Formula; Space group; experimental value; Method; Result
YMg2Ag2; I4/mmm; -; DFT (r2SCAN); "absorption cross section per particle volume (C_abs/V) for a small sphere immersed in water, 400 to 700 nm 30 μm²/μm³; absorption cross section per particle volume (C_abs/V) for a small sphere immersed in water, 700 to 1350 nm 4.2 μm²/μm³"
CaFe₃N₃; No. 11; -; hybrid DFT (HSE06); computed band-gap energy 1.0 eV
MgGa₂Br₈; No. 12; -; r²SCAN+rVV10 shifted to the HSE06 gap; "direct absorption onset at α = 1 μm⁻¹ 4.32 eV; computed onset–gap separation (E_onset − E_gap) 0.08 eV; direct absorption onset at α = 10 μm⁻¹ 5.17 eV; coefficient of direct absorption for 589 nm light 0.00 per μm; ideal solar conversion efficiency of a 0.5 micron thick PV cell without phonon-assisted absorption 0.0 %"
ThPuBr₆; No. 148; -; hybrid DFT (HSE06); computed smallest direct gap 1.30 eV
KAc₂PaSe₆; No. 146; -; r²SCAN+rVV10; "mh* (ab plane) 5.2 m_0; c-axis hole mass mh,c 4.1 m_0"
NbAgIn₂; No. 123; -; DFT (r2SCAN); "principal EFG component Vzz at the In site 15.3 ×10²¹ V/m²; In quadrupolar asymmetry parameter ηQ 0.32; absolute value of the nuclear quadrupole coupling constant of indium 285 MHz; In NQR frequency ν_NQR (highest line) 47.1 MHz"
Mg₃FeAl₈Si₁₀O₃₆; No. 5; -; r²SCAN+U; "per-atom electron population of the occupied Fe(3d) states 6.2; normalized first moment of the occupied Fe 3d projected density of states about the VBM -3.22 eV; per-atom electron population of the occupied Al(3p) states 0.7; normalized first moment of the occupied Al 3p projected density of states about the VBM -5.39 eV; per-atom electron population of the occupied Si(3p) states 0.9; normalized first moment of the occupied Si 3p projected density of states about the VBM -6.00 eV"
87R-silicon carbide; No. 160; "SiC (cubic, F-43m): smallest direct gap 6.0 eV (300 K); SiC (hexagonal, P63mc): band gap 3.26 eV"; hybrid DFT (HSE06); "computed smallest direct gap 4.10 eV; computed band gap with SOC 2.87 eV"
Sc₃ZrSn₂; No. 115; -; DFT (r2SCAN); "⟨V_Bader⟩(Sc) 13.8 Å^3; ⟨V_Bader⟩(Zr) 23.7 Å^3; ⟨V_Bader⟩(Sn) 38.9 Å^3"
MgPa₂O₆; No. 58; -; DFT (r2SCAN); formation enthalpy -3.6 eV per atom
LaMgNiAl; No. 38; -; DFT (r2SCAN); "average Bader charge of La 1.10 e; average Bader charge of Mg 1.34 e; average Bader charge of Ni -2.37 e; average Bader charge of Al -0.07 e"
Ba₃Pt₂Cu; No. 62; -; DFT (r2SCAN); "Ba 5d partial density of states at the Fermi level per eV per Ba atom 0.65; Pt 5d partial density of states at the Fermi level per eV per Pt atom 0.14; Cu 3d partial density of states at the Fermi level per eV per Cu atom 0.084"